Computed values

Calculations on ZrCl3 (space group P63/mcm) with r²SCAN+rVV10 (remark: in its own antiferromagnetic order) yield a net moment of 0.00 μB/atom.
With r2SCAN meta-GGA, we obtain for orthorhombic La5Ge6 (space group No. 65) a net moment of 0.00 μB/atom.
With r2SCAN meta-GGA, we obtain for SrCaAg (space group I4mm) a net moment of 0.02 μB/atom.
With r²SCAN+rVV10, we obtain for Cs4U3S10 (space group Cmcm) a net moment of 0.00 μB/atom.